First-principles data

DFT-r2SCAN run on amorphous InGaZnO4, 11 O atoms (those within 4 Å of the defect) at an O vacancy (charge 0; the missing O was bonded to 2 In, 1 Ga and 1 Zn; nearest metals In at 2.1 Å, Zn at 2.2 Å, In at 2.3 Å, Ga at 2.4 Å and Zn at 3.3 Å) (remark: not checked against measurements; a learned potential made the glass) finished: mean initial-state O 1s binding-energy shift (relative to the same atoms without the defect) = 0.11 eV
DFT-r2SCAN run on a-InGaZnO (In:Ga:Zn = 4:2:3), 14 O atoms (those within 4 Å of the defect) at an O vacancy holding one H (charge +1; as H on metal; the missing O was bonded to 2 In and 2 Zn; nearest metals Zn at 1.8 Å, Zn at 1.9 Å, In at 2.0 Å, In at 2.6 Å and In at 3.7 Å) (remark: not checked against measurements; a learned potential made the glass; without the cell's charged background, about 0.2 eV higher per unit of positive charge) finished: mean initial-state O 1s binding-energy shift (relative to the same atoms without the defect) = 0.16 eV
DFT-r2SCAN run on a-InGaZnO (In:Ga:Zn = 3:1:2), 11 non-hydroxyl O atoms (those within 4 Å of the defect) at interstitial H (charge -1; as a hydroxyl; nearest metals Ga at 2.4 Å, In at 2.6 Å, Zn at 2.7 Å, In at 2.7 Å and In at 2.9 Å) (remark: not checked against measurements; a learned potential made the glass; metals trap two of the electrons, and in HSE06 such forms are almost never as stable as charge +1; includes a lasting rearrangement of the glass; without the cell's charged background, about 0.2 eV higher per unit of positive charge) finished: mean initial-state O 1s binding-energy shift (relative to the same atoms without the defect) = 0.03 eV
DFT-r2SCAN run on amorphous In-Ga oxide (In:Ga = 2:1), 11 O atoms (those within 4 Å of the defect) at interstitial H (charge -1; as H on metal; nearest metals In at 1.9 Å, In at 1.9 Å, In at 2.8 Å, In at 3.0 Å and In at 3.3 Å) (remark: not checked against measurements; a learned potential made the glass; usually not the lowest form at this charge; includes a lasting rearrangement of the glass; without the cell's charged background, about 0.2 eV higher per unit of positive charge) finished: mean initial-state O 1s binding-energy shift (relative to the same atoms without the defect) = -0.17 eV
DFT-r2SCAN run on a-InGaZnO (In:Ga:Zn = 1:1:4), 12 O atoms (those within 4 Å of the defect) at interstitial H (charge -1; as H on metal; nearest metals Ga at 1.5 Å, Ga at 2.3 Å, Zn at 2.5 Å, Zn at 3.0 Å and Ga at 3.1 Å) (remark: not checked against measurements; a learned potential made the glass; usually not the lowest form at this charge; without the cell's charged background, about 0.2 eV higher per unit of positive charge) finished: mean initial-state O 1s binding-energy shift (relative to the same atoms without the defect) = -0.20 eV
DFT-r2SCAN run on a-InGaZnO (In:Ga:Zn = 1:3:6), 11 O atoms (those within 4 Å of the defect) at interstitial H (charge -1; as H on metal; nearest metals Ga at 1.6 Å, Ga at 2.3 Å, Zn at 2.6 Å, Zn at 3.1 Å and Zn at 3.3 Å) (remark: not checked against measurements; a learned potential made the glass; usually not the lowest form at this charge; without the cell's charged background, about 0.2 eV higher per unit of positive charge) finished: mean initial-state O 1s binding-energy shift (relative to the same atoms without the defect) = -0.10 eV